The V_N-O_N complex in β-Si3N4 (charge +1, spin 1/2, on the N site with 3 Si at a mean 1.73 Å and the N site with 3 Si at a mean 1.74 Å, about Cs symmetry, nucleus: N with 3 Si at 1.72 to 1.74 Å, 3.52 Å from the atom with the most spin, mean of 2 alike) was studied in HSE06 (remark: this charge is never the stable one), where its ¹⁴N isotropic hyperfine coupling constant equals 9.86 MHz, its b(¹⁴N) in A∥ = a + 2b equals 2.04 MHz, its quadrupolar coupling constant CQ for nitrogen-14 equals -2.32 MHz, its η equals 0.16, its local spin population from Voronoi analysis equals 0.039 electrons and its l = 0 projected spin population in the atom's PAW sphere equals 0.004 electrons.